Simulation summary

Ge₃Pt₁₂Si (P4̄2m)
functional: MS-B86bl
remark: doubtful: it includes the strain energy of another functional's geometry
energy of mixing from Pt3Ge and Pt3Si in the I4/mcm structure: 3.016 meV/atom